Relaxed structures from a DFT study of these cases:
- an O vacancy with added H near the interface of monoclinic HfO2(001) on amorphous SiO2
- an O vacancy near the interface of monoclinic HfO2(001) on amorphous SiO2

They can include metastable forms and reference structures, such as a clean host or a free molecule. Learned potentials proposed many of the starting structures, and made any amorphous part.

A periodic cell (HHf50O177Si39, charge +3), relaxed in r2SCAN:
267
Lattice="11.4649 0 0 0.1224 11.5557 0 0 0 26.6217" pbc="T T T"
O 0.541 4.086 0.042
O 10.514 1.823 0.089
O 2.887 8.649 0.109
O 7.95 8.829 0.103
O 3.48 11.33 0.083
O 1.174 6.749 0.184
O 6.161 4.141 0.266
O 2.803 2.291 0.524
O 9.66 5.284 0.527
O 0.585 9.323 0.49
O 7.455 0.271 0.62
Hf 5.657 11.397 0.71
O 5.418 6.973 0.791
Hf 3.495 6.786 1.04
Hf 9.997 9.005 0.978
Hf 0.796 2.234 1.205
Hf 7.777 4.489 1.216
Hf 9.165 0.78 1.394
Hf 4.724 3.185 1.397
Hf 0.134 5.568 1.577
Hf 2.42 10.113 1.552
Hf 6.83 7.966 1.656
O 1.204 0.314 1.768
O 8.308 2.674 1.769
O 3.62 4.879 1.753
O 5.877 9.712 1.881
O 10.657 7.353 1.995
O 5.494 1.436 2.365
O 7.764 6.156 2.438
O 10.151 10.681 2.398
O 0.931 3.773 2.538
O 3.311 8.364 2.577
O 10.821 1.746 2.721
O 8.62 8.662 2.708
O 6.313 4.016 2.798
O 1.731 6.287 2.775
O 3.896 10.971 2.753
O 3.578 2.853 3.245
O 10.35 5.117 3.221
O 8.164 0.559 3.272
O 1.271 9.742 3.273
O 5.917 7.581 3.487
Hf 0.231 0.007 3.651
Hf 7.159 2.289 3.679
Hf 2.639 4.615 3.695
Hf 9.514 6.974 3.701
Hf 4.868 9.35 3.745
Hf 3.997 1.047 4.034
Hf 10.881 3.349 4.144
Hf 1.793 7.934 4.132
Hf 8.689 10.302 4.089
Hf 6.34 5.681 4.155
O 1.96 0.792 4.397
O 8.874 3.04 4.484
O 4.34 5.401 4.46
O 6.679 10.037 4.453
O 11.25 7.567 4.552
O 5.892 1.318 5.039
O 10.575 10.549 5.048
O 1.333 3.632 5.098
O 8.24 5.933 5.092
O 3.675 8.251 5.157
O 11.169 1.47 5.325
O 4.395 10.728 5.341
O 6.621 3.787 5.371
O 2.079 6.078 5.396
O 8.97 8.394 5.355
O 3.622 2.037 5.917
O 10.52 4.391 5.941
O 1.394 8.967 5.934
O 8.308 11.312 5.922
O 5.978 6.597 6.038
Hf 1.617 1.743 6.272
Hf 8.505 4.068 6.327
Hf 10.871 8.641 6.325
Hf 6.309 10.976 6.289
Hf 3.951 6.366 6.36
Hf 9.93 0.425 6.706
Hf 5.346 2.76 6.71
Hf 3.144 9.659 6.739
Hf 0.794 5.062 6.771
Hf 7.715 7.361 6.759
O 2.149 11.44 7.021
O 9.009 2.253 7.139
O 4.391 4.54 7.126
O 6.744 9.143 7.098
O 11.339 6.863 7.211
O 6.255 1.059 7.671
O 1.68 3.359 7.708
O 8.589 5.676 7.734
O 10.915 10.29 7.653
O 4.035 7.96 7.766
O 0.128 1.304 7.939
O 4.813 10.539 7.928
O 7.044 3.64 7.979
O 2.467 5.925 8.03
O 9.376 8.222 8.013
O 8.854 0.092 8.53
O 2.063 9.319 8.543
O 4.335 2.457 8.556
O 11.152 4.698 8.607
O 6.681 7.062 8.663
Hf 7.946 1.891 8.902
Hf 5.691 8.828 8.933
Hf 1.135 11.134 8.854
Hf 3.351 4.22 8.96
Hf 10.262 6.541 9.014
Hf 4.771 0.616 9.278
Hf 9.399 9.835 9.346
Hf 0.199 2.89 9.351
Hf 7.084 5.23 9.385
Hf 2.533 7.54 9.439
O 2.764 0.32 9.609
O 7.426 9.551 9.742
O 9.665 2.427 9.909
O 5.104 4.932 9.852
O 0.555 7.08 9.899
O 11.312 10.097 10.201
O 6.67 0.852 10.288
O 2.051 3.183 10.294
O 8.958 5.459 10.338
O 4.456 7.757 10.399
O 0.513 0.976 10.534
O 7.321 3.362 10.535
O 5.161 10.25 10.516
O 2.857 5.606 10.644
O 9.711 7.93 10.715
O 4.41 1.61 11.09
O 2.122 8.765 11.147
O 11.288 3.88 11.249
O 9.011 11.001 11.181
Hf 9.258 3.802 11.448
Hf 2.385 1.239 11.471
O 6.745 6.141 11.52
Hf 4.749 5.937 11.641
Hf 7.064 10.472 11.613
Hf 0.135 8.164 11.702
Hf 6.23 2.182 11.833
Hf 10.857 11.367 11.787
Hf 3.885 9.46 11.906
Hf 1.615 4.579 12.035
O 2.928 11.108 12.267
Hf 8.424 7.054 12.386
O 7.552 8.793 12.401
O 5.145 3.844 12.563
O 1.497 6.83 12.591
O 11.04 9.732 12.731
O 2.623 2.888 12.812
O 8.147 2.73 12.852
O 7.167 0.568 12.987
O 4.043 7.695 12.995
O 9.328 4.984 13.069
O 5.408 10.488 13.09
O 0.551 0.684 13.191
O 10.503 7.067 13.178
O 3.334 5.375 13.282
H 9.638 0.849 13.562
O 4.855 1.596 13.62
Si 4.061 3.093 13.572
O 0.473 4.785 13.63
Si 2.767 6.871 13.621
Si 8.306 1.428 13.809
Si 10.578 5.582 13.95
Si 5.039 0.036 14.27
O 8.04 6.939 14.348
O 1.575 9.871 14.288
Si 0.785 11.323 14.526
O 3.854 11.102 15.028
O 3.834 3.476 15.076
O 2.325 7.439 15.063
O 10.766 10.999 15.127
O 8.068 1.718 15.373
O 6.099 0.184 15.466
O 10.397 5.367 15.535
Si 1.613 8.826 15.549
O 8.959 9.082 15.542
O 1.487 0.466 15.745
Si 8.188 7.66 15.783
O 11.536 8.62 15.961
Si 10.34 9.729 16.053
Si 6.775 1.363 16.345
Si 2.885 11.174 16.312
O 6.728 7.89 16.398
O 5.871 2.7 16.511
Si 4.506 3.587 16.537
O 2.444 9.642 16.687
O 4.721 5.166 16.768
O 8.977 6.853 16.965
Si 10.22 5.827 17.086
O 3.443 0.377 17.545
O 3.409 3.026 17.565
O 0.102 6.57 17.578
O 4.532 7.718 17.641
O 10.177 10.245 17.552
O 7.13 0.779 17.797
Si 6.037 8.327 17.784
Si 4.16 6.161 17.929
O 6.256 9.913 17.89
O 2.579 6.003 18.095
O 9.984 4.657 18.213
Si 3.037 1.703 18.405
O 1.464 1.631 18.723
Si 1.169 6.364 18.772
Si 6.97 11.057 18.786
Si 10.006 10.547 19.12
O 6.63 7.694 19.166
O 4.936 5.677 19.262
O 8.411 10.646 19.419
O 10.68 0.347 19.462
O 1.309 7.718 19.624
O 3.96 1.738 19.712
Si 10.69 4.365 19.683
O 0.637 5.161 19.708
Si 0.328 1.44 19.866
O 5.891 11.345 19.947
O 10.978 2.816 19.983
O 10.705 9.357 19.971
Si 6.119 6.441 20.05
O 7.362 5.465 20.321
Si 0.704 8.905 20.507
O 1.778 10.131 20.471
Si 4.774 0.788 20.727
O 9.786 4.874 20.927
O 1.109 0.998 21.238
Si 8.317 5.016 21.543
O 5.461 6.84 21.492
O 3.619 0.018 21.597
O 5.793 1.713 21.561
Si 2.144 11.247 21.604
O 5.2 4.21 22.004
O 7.738 3.595 22.128
O 0.548 8.449 22.061
Si 6.239 3.017 22.371
Si 5.027 5.72 22.571
O 8.288 6.175 22.709
O 1.67 10.615 23.047
O 3.543 5.867 23.143
Si 0.74 9.311 23.405
O 6.091 2.535 23.927
O 5.982 5.836 23.881
Si 7.385 6.59 23.996
O 10.766 9.746 23.996
O 10.164 0.668 24.315
O 7.113 8.159 24.263
O 11.24 2.974 24.402
O 1.701 4.682 24.355
O 8.275 10.417 24.494
O 3.574 1.454 24.6
Si 3.204 5.18 24.567
O 1.367 8.391 24.582
O 10.699 5.492 24.747
Si 9.809 10.749 24.787
Si 4.841 2.467 24.912
O 4.131 3.913 24.988
Si 0.322 4.349 25.048
Si 11.113 1.597 25.184
O 8.126 6.021 25.34
Si 7.282 9.406 25.285
O 1.153 1.076 25.666
O 5.965 10.209 25.74
O 3.374 6.215 25.767
Si 9.679 6.197 25.771
Si 2.781 1.1 25.969
O 10.14 7.707 26.011
Si 1.399 8.237 26.171
O 5.249 1.848 26.387
O 9.941 10.766 26.426

A periodic cell (HHf50O177Si39, charge +2, net moment 1 μB), relaxed in r2SCAN:
267
Lattice="11.4649 0 0 0.1224 11.5557 0 0 0 26.6217" pbc="T T T"
O 10.508 1.843 0.11
O 0.535 4.08 0.059
O 2.93 8.629 0.108
O 7.976 8.834 0.089
O 3.474 11.329 0.075
O 1.199 6.734 0.237
O 6.222 4.144 0.288
O 2.833 2.309 0.496
O 9.676 5.331 0.498
O 0.639 9.325 0.521
O 7.498 0.285 0.588
Hf 5.735 11.415 0.617
O 5.501 7.02 0.767
Hf 3.592 6.783 0.994
Hf 10.043 9.027 0.965
Hf 0.818 2.25 1.203
Hf 7.818 4.511 1.233
Hf 4.775 3.186 1.323
Hf 9.165 0.796 1.387
Hf 2.463 10.116 1.538
Hf 0.168 5.589 1.571
Hf 6.873 8.014 1.655
O 1.241 0.33 1.768
O 8.377 2.714 1.83
O 3.694 4.895 1.777
O 5.913 9.763 1.882
O 10.687 7.372 2.011
O 5.531 1.479 2.33
O 10.187 10.716 2.41
O 0.972 3.795 2.539
O 7.805 6.198 2.451
O 3.352 8.389 2.585
O 10.87 1.773 2.735
O 8.668 8.7 2.724
O 6.366 4.054 2.821
O 1.751 6.294 2.809
O 3.907 10.995 2.78
O 3.602 2.865 3.216
O 10.356 5.126 3.218
O 8.173 0.573 3.264
O 1.301 9.76 3.272
O 5.95 7.616 3.491
Hf 0.278 0.028 3.632
Hf 7.214 2.327 3.663
Hf 2.704 4.636 3.668
Hf 9.559 7.001 3.698
Hf 4.912 9.388 3.728
Hf 4.047 1.083 4
Hf 10.928 3.379 4.131
Hf 6.39 5.724 4.142
Hf 1.84 7.96 4.11
Hf 8.744 10.339 4.082
O 2.007 0.829 4.396
O 4.392 5.43 4.474
O 6.736 10.055 4.478
O 8.929 3.016 4.556
O 11.295 7.579 4.578
O 5.934 1.354 5.036
O 10.619 10.581 5.049
O 1.374 3.668 5.093
O 8.284 5.964 5.103
O 3.721 8.283 5.156
O 11.217 1.501 5.325
O 4.454 10.758 5.348
O 6.679 3.826 5.387
O 2.134 6.119 5.409
O 9.027 8.434 5.388
O 3.676 2.092 5.907
O 10.573 4.466 5.925
O 1.448 9.014 5.919
O 8.362 11.405 5.915
O 6.032 6.661 6.04
Hf 1.673 1.784 6.235
Hf 8.568 4.106 6.326
Hf 4.006 6.421 6.343
Hf 10.938 8.688 6.324
Hf 6.371 11.021 6.273
Hf 9.992 0.466 6.701
Hf 5.4 2.803 6.692
Hf 0.846 5.119 6.74
Hf 3.197 9.692 6.715
Hf 7.765 7.412 6.756
O 2.22 11.484 7.005
O 4.449 4.589 7.117
O 6.839 9.214 7.135
O 9.173 2.351 7.283
O 11.433 6.933 7.269
O 10.973 10.345 7.627
O 6.35 1.123 7.687
O 1.734 3.425 7.698
O 8.65 5.735 7.728
O 4.091 8.017 7.763
O 0.193 1.359 7.909
O 4.888 10.594 7.933
O 7.115 3.679 7.977
O 2.52 5.987 8.036
O 9.442 8.251 8.086
O 8.89 0.118 8.54
O 2.094 9.345 8.522
O 4.401 2.509 8.561
O 11.181 4.747 8.578
O 6.735 7.12 8.658
Hf 1.212 11.172 8.814
Hf 7.998 1.915 8.919
Hf 3.44 4.298 8.936
Hf 5.744 8.888 8.936
Hf 10.354 6.597 9.043
Hf 4.847 0.665 9.271
Hf 0.307 2.959 9.287
Hf 7.203 5.29 9.332
Hf 2.588 7.598 9.437
Hf 9.416 9.875 9.391
O 2.867 0.318 9.608
O 5.212 5.022 9.801
O 7.443 9.558 9.831
O 0.597 7.153 10.033
O 2.106 3.268 10.247
O 11.284 10.334 10.176
O 6.725 0.913 10.307
O 9.73 2.142 10.299
O 9.061 5.477 10.294
O 0.683 1.109 10.381
O 4.49 7.838 10.377
O 7.453 3.428 10.506
O 2.946 5.66 10.613
O 5.181 10.319 10.561
O 9.811 8.051 10.885
O 4.484 1.657 11.096
O 11.316 3.996 11.144
O 2.147 8.861 11.127
O 8.99 10.991 11.206
Hf 10.603 0.379 11.446
Hf 2.481 1.322 11.424
Hf 9.305 3.884 11.497
Hf 4.872 6.041 11.549
O 6.869 6.283 11.515
Hf 7.073 10.536 11.672
Hf 6.283 2.292 11.818
Hf 0.265 8.277 11.796
Hf 3.849 9.598 11.923
Hf 1.625 4.635 11.967
O 2.742 11.169 12.315
O 5.263 4.041 12.418
Hf 8.458 7.201 12.521
O 1.592 6.784 12.567
O 7.52 8.903 12.57
O 11.259 10.314 12.621
O 2.725 3.012 12.752
O 7.261 0.666 12.991
O 8.045 2.947 12.966
O 4.052 7.769 12.973
O 9.425 5.119 13.056
O 5.276 10.745 13.138
O 3.486 5.346 13.225
O 10.611 7.206 13.32
O 9.824 1.14 13.532
Si 4.123 3.469 13.498
O 5.05 1.947 13.577
O 0.505 4.763 13.599
Si 2.867 6.82 13.578
Si 8.252 1.616 13.866
Si 10.686 5.65 13.975
O 1.231 9.021 14.032
H 10.537 1.412 14.132
Si 4.917 0.395 14.211
Si 0.219 10.325 14.162
O 8.06 6.948 14.454
O 3.42 0.432 14.773
O 1.032 11.49 14.935
O 10.379 10.015 15.037
O 3.929 3.663 15.055
O 2.527 7.13 15.132
O 7.97 1.765 15.436
O 5.875 0.319 15.501
Si 1.79 8.518 15.515
O 10.527 5.401 15.565
Si 2.463 11.317 15.732
O 2.77 9.724 15.944
Si 8.072 7.178 16.044
Si 6.656 1.422 16.397
O 0.478 8.464 16.432
O 6.627 7.674 16.523
O 9.194 8.271 16.483
Si 10.469 9.207 16.451
Si 4.405 3.62 16.589
O 5.794 2.769 16.651
O 4.558 5.167 16.99
O 8.488 5.891 16.965
O 2.339 0.458 17.149
Si 10.038 5.447 17.13
O 3.224 2.938 17.447
O 4.312 7.774 17.59
O 10.467 10.26 17.646
O 7.046 0.755 17.799
Si 5.849 8.316 17.776
O 6.168 9.897 17.783
O 11.04 6.506 17.854
O 2.251 6.106 17.955
Si 3.86 6.247 17.981
O 10.119 4.152 18.131
Si 2.684 1.625 18.212
Si 6.937 10.979 18.728
Si 0.885 6.331 18.807
O 1.294 1.901 18.953
O 3.856 1.145 19.19
O 6.34 7.785 19.23
Si 10.024 10.544 19.178
O 8.407 10.548 19.255
O 4.491 5.913 19.43
O 10.596 0.381 19.581
Si 10.614 4.216 19.719
O 0.546 5.052 19.739
O 1.115 7.666 19.658
O 5.966 11.22 19.994
Si 0.225 1.454 20.086
Si 5.825 6.535 20.112
O 10.621 9.378 20.123
O 7.043 5.492 20.221
O 10.844 2.781 20.397
Si 4.683 0.675 20.496
O 1.73 10.062 20.495
Si 0.624 8.866 20.591
O 9.526 4.946 20.658
O 5.489 1.917 21.127
O 1.064 0.903 21.364
Si 8.091 5.023 21.366
O 3.719 11.553 21.506
O 5.355 6.944 21.608
Si 2.143 11.164 21.632
O 7.559 3.565 21.908
O 5.071 4.302 21.994
O 0.539 8.385 22.131
Si 6.043 3.018 22.158
O 8.156 6.144 22.562
Si 4.955 5.778 22.655
O 1.768 10.507 23.08
O 3.478 5.91 23.227
Si 0.775 9.257 23.467
O 5.932 2.335 23.641
O 5.968 5.844 23.916
Si 7.387 6.584 23.934
O 10.822 9.771 24.018
O 7.155 8.157 24.215
O 10.162 0.677 24.323
O 11.168 2.999 24.424
O 1.76 4.519 24.396
O 3.496 1.41 24.548
O 8.316 10.405 24.493
Si 3.228 5.114 24.618
O 1.379 8.323 24.629
O 10.809 5.553 24.746
Si 4.812 2.37 24.79
Si 9.84 10.752 24.812
O 4.224 3.86 24.905
Si 0.343 4.34 25.062
Si 11.089 1.616 25.202
O 8.221 6.018 25.209
Si 7.31 9.39 25.261
O 1.134 1.109 25.688
Si 9.735 6.237 25.736
O 5.977 10.176 25.695
O 3.442 6.106 25.817
Si 2.774 1.098 25.961
O 10.18 7.744 26.008
Si 1.425 8.205 26.223
O 5.271 1.804 26.268
O 10.001 10.776 26.437

A periodic cell (HHf50O177Si39, charge +2, net moment 1 μB), relaxed in r2SCAN:
267
Lattice="11.4649 0 0 0.1224 11.5557 0 0 0 26.6217" pbc="T T T"
O 10.525 1.831 0.123
O 0.536 4.077 0.066
O 2.929 8.635 0.107
O 7.979 8.817 0.087
O 3.481 11.33 0.079
O 1.204 6.738 0.225
O 6.256 4.151 0.301
O 2.845 2.307 0.513
O 9.672 5.335 0.473
O 0.642 9.328 0.527
O 7.504 0.261 0.636
Hf 5.736 11.404 0.655
O 5.5 7.018 0.78
Hf 3.588 6.785 0.989
Hf 10.049 9.02 0.969
Hf 0.835 2.245 1.209
Hf 7.852 4.498 1.247
Hf 4.805 3.193 1.346
Hf 9.183 0.779 1.408
Hf 2.472 10.117 1.539
Hf 0.178 5.589 1.563
Hf 6.887 7.998 1.658
O 1.253 0.326 1.779
O 8.392 2.695 1.838
O 3.703 4.893 1.767
O 5.934 9.745 1.898
O 10.697 7.365 2.01
O 5.555 1.476 2.363
O 10.211 10.702 2.438
O 0.987 3.795 2.538
O 7.821 6.189 2.458
O 3.369 8.39 2.586
O 10.89 1.763 2.748
O 8.682 8.694 2.731
O 6.381 4.045 2.83
O 1.766 6.298 2.792
O 3.936 10.997 2.767
O 3.624 2.866 3.228
O 10.364 5.116 3.2
O 8.21 0.565 3.302
O 1.324 9.76 3.283
O 5.973 7.611 3.505
Hf 0.297 0.023 3.649
Hf 7.233 2.315 3.672
Hf 2.717 4.636 3.661
Hf 9.577 6.994 3.7
Hf 4.931 9.381 3.73
Hf 4.069 1.078 4.006
Hf 10.945 3.374 4.126
Hf 6.409 5.717 4.146
Hf 1.858 7.956 4.11
Hf 8.773 10.322 4.106
O 2.029 0.819 4.405
O 8.947 3.025 4.544
O 4.411 5.428 4.467
O 6.76 10.057 4.478
O 11.313 7.58 4.576
O 5.962 1.342 5.052
O 1.393 3.66 5.085
O 8.303 5.959 5.108
O 10.655 10.57 5.095
O 3.741 8.278 5.161
O 11.237 1.493 5.349
O 4.468 10.755 5.345
O 6.703 3.819 5.391
O 2.155 6.116 5.386
O 9.047 8.425 5.389
O 3.699 2.077 5.912
O 10.586 4.47 5.897
O 1.469 9.002 5.928
O 6.051 6.646 6.049
O 8.398 11.357 5.968
Hf 1.695 1.771 6.249
Hf 8.59 4.097 6.321
Hf 4.026 6.418 6.331
Hf 10.959 8.679 6.334
Hf 6.394 11.007 6.273
Hf 10.029 0.449 6.743
Hf 5.426 2.792 6.689
Hf 0.864 5.112 6.711
Hf 3.213 9.695 6.718
Hf 7.786 7.399 6.758
O 2.214 11.468 7.027
O 4.477 4.582 7.102
O 6.843 9.188 7.123
O 9.167 2.317 7.232
O 11.445 6.921 7.244
O 6.389 1.107 7.687
O 1.754 3.424 7.679
O 8.673 5.725 7.737
O 11.013 10.309 7.725
O 4.117 8.014 7.771
O 0.223 1.339 7.948
O 4.918 10.587 7.923
O 7.145 3.676 7.993
O 2.549 5.984 8.01
O 9.457 8.245 8.074
O 4.432 2.498 8.538
O 11.175 4.735 8.493
O 2.122 9.349 8.524
O 8.991 0.133 8.626
O 6.772 7.114 8.68
Hf 8.034 1.933 8.916
Hf 3.475 4.29 8.912
Hf 5.794 8.884 8.94
Hf 1.232 11.153 8.868
Hf 10.339 6.555 9.013
Hf 4.92 0.658 9.244
Hf 0.322 2.996 9.277
Hf 7.229 5.282 9.377
Hf 2.652 7.594 9.408
Hf 9.482 9.833 9.432
O 2.91 0.337 9.555
O 5.227 4.983 9.825
O 7.49 9.618 9.796
O 0.617 7.167 9.97
O 9.789 2.254 10.123
O 2.146 3.277 10.221
O 6.78 0.919 10.317
O 9.073 5.5 10.328
O 4.531 7.837 10.388
O 11.352 10.265 10.393
O 0.712 1.138 10.453
O 7.503 3.413 10.546
O 5.224 10.329 10.547
O 2.966 5.682 10.577
O 9.815 8.063 10.804
O 4.533 1.683 11.036
O 11.361 4.192 11.014
O 2.187 8.881 11.085
Hf 2.591 1.329 11.343
O 9.053 10.957 11.286
Hf 10.5 0.57 11.42
O 6.847 6.235 11.503
Hf 9.354 3.832 11.583
Hf 4.853 6.007 11.573
Hf 0.283 8.279 11.639
Hf 7.093 10.555 11.686
Hf 6.321 2.3 11.853
Hf 1.623 4.677 11.911
Hf 3.891 9.586 11.903
O 2.841 11.205 12.254
O 5.186 3.993 12.458
O 1.564 6.836 12.464
Hf 8.456 7.157 12.452
O 7.528 8.875 12.485
O 10.455 2.313 12.604
O 2.643 2.97 12.723
O 7.224 0.694 13.006
O 7.95 2.987 13.043
O 4.026 7.782 12.982
O 11.55 11.534 13.007
O 9.432 5.161 13.061
O 5.313 10.675 13.141
O 3.418 5.378 13.209
O 10.614 7.266 13.236
H 10.923 2.418 13.439
Si 4.053 3.345 13.495
Si 2.8 6.851 13.524
O 4.941 1.851 13.554
O 0.511 4.809 13.559
Si 10.71 5.726 13.934
Si 8.208 1.647 13.986
O 1.089 9.364 13.964
Si 4.875 0.305 14.217
O 7.975 6.929 14.357
Si 0.248 10.768 14.367
O 3.372 0.227 14.764
O 3.784 3.575 15.031
O 2.266 7.214 14.999
O 10.295 10.329 14.995
Si 1.595 8.626 15.395
O 0.95 0.004 15.511
O 5.811 0.28 15.519
O 7.741 1.924 15.512
O 10.557 5.533 15.529
Si 7.99 7.24 15.931
O 2.711 9.601 16.029
Si 2.602 11.223 15.97
O 9.026 8.446 16.244
O 0.265 8.576 16.282
Si 10.297 9.381 16.334
O 6.527 7.661 16.429
Si 6.496 1.422 16.451
Si 4.207 3.593 16.583
O 5.545 2.693 16.751
O 4.405 5.154 16.899
O 8.486 6.022 16.899
Si 10.027 5.566 17.078
O 2.916 0.312 17.353
O 2.99 2.962 17.435
O 4.266 7.753 17.581
O 10.26 10.296 17.638
Si 5.806 8.271 17.733
O 6.937 0.739 17.831
O 10.994 6.623 17.847
O 6.117 9.85 17.77
O 2.186 6.15 17.924
Si 3.793 6.236 17.942
O 10.09 4.248 18.047
Si 2.706 1.62 18.294
Si 6.808 10.958 18.738
O 1.183 1.587 18.789
Si 0.839 6.396 18.788
O 6.336 7.69 19.156
Si 9.873 10.519 19.195
O 8.256 10.525 19.331
O 4.468 5.833 19.357
O 3.794 1.556 19.464
Si 10.59 4.247 19.63
O 10.43 0.345 19.653
O 0.511 5.093 19.688
O 1.1 7.702 19.671
O 5.738 11.213 19.916
Si 0.136 1.391 20.014
Si 5.801 6.453 20.046
O 10.534 9.338 20.085
O 10.85 2.788 20.226
O 7.016 5.408 20.191
O 1.628 10.111 20.494
Si 4.626 0.744 20.588
O 9.516 4.934 20.617
Si 0.548 8.891 20.584
O 0.985 0.949 21.332
O 5.617 1.783 21.311
Si 8.091 5.018 21.342
O 3.508 0.027 21.537
O 5.321 6.87 21.538
Si 2.052 11.208 21.631
O 7.61 3.572 21.957
O 5.096 4.228 22.019
O 0.473 8.414 22.128
Si 6.116 2.989 22.244
O 8.148 6.186 22.494
Si 4.962 5.73 22.625
O 1.674 10.553 23.081
O 3.49 5.855 23.212
Si 0.722 9.274 23.468
O 6.028 2.383 23.759
O 5.986 5.856 23.874
Si 7.399 6.61 23.884
O 10.765 9.751 24.041
O 7.154 8.177 24.199
O 10.171 0.674 24.339
O 11.167 3.001 24.435
O 1.789 4.484 24.422
O 8.286 10.441 24.524
O 3.548 1.428 24.574
Si 3.249 5.107 24.63
O 1.368 8.354 24.622
O 10.847 5.564 24.742
Si 9.817 10.762 24.834
Si 4.858 2.39 24.853
O 4.255 3.874 24.971
Si 0.359 4.335 25.067
O 8.255 6.035 25.139
Si 11.101 1.616 25.212
Si 7.298 9.391 25.271
O 1.156 1.122 25.686
Si 9.749 6.243 25.711
O 5.966 10.166 25.727
O 3.448 6.142 25.797
Si 2.795 1.106 25.969
O 10.194 7.746 26.011
Si 1.424 8.214 26.215
O 5.293 1.806 26.329
O 9.993 10.779 26.459
